{"compound": "KAgSe", "space_group": "P63/mmc", "method": "HSE06 hybrid DFT", "theoretical band gap Eg [eV]": 1.13}
{"compound": "PbSb2(PO4)2(P2O7)2", "space_group": "R-3", "method": "r2SCAN+rVV10", "theoretical band gap Eg [eV]": 1.09}
{"compound": "Cu4Si5O12", "space_group": "#82", "method": "HSE06 hybrid DFT", "theoretical band gap Eg [eV]": 4.01}
{"compound": "WTe2SO12", "space_group": "#2", "method": "r2SCAN+D4", "theoretical band gap Eg [eV]": 0.96}
{"compound": "Cd3Zn6Al2S11", "space_group": "#157", "method": "r2SCAN+rVV10", "theoretical band gap Eg [eV]": 2.74}
{"compound": "In2HfSe3", "space_group": "#12", "method": "HSE06 hybrid DFT", "theoretical band gap Eg [eV]": 0.98}
{"compound": "B7O2N5F2", "space_group": "#4", "method": "HSE06 hybrid DFT", "theoretical band gap Eg [eV]": 6.03}
{"compound": "GeSi2O6", "space_group": "#5", "method": "DD-r2SCANH with spin-orbit coupling", "theoretical band gap Eg [eV]": 9.01}
{"compound": "aluminum dichloride (AlCl2)", "space_group": "#52", "method": "r2SCAN+rVV10", "theoretical band gap Eg [eV]": 3.56}
{"compound": "Sc3GaO6", "space_group": "#11", "method": "r2SCAN+rVV10", "theoretical band gap Eg [eV]": 4.14}
{"compound": "HfZrCN", "space_group": "R3m", "method": "r2SCAN meta-GGA", "theoretical band gap Eg [eV]": 0.00}
{"compound": "YMgSn", "space_group": "#139", "method": "r2SCAN meta-GGA", "theoretical band gap Eg [eV]": 0.00}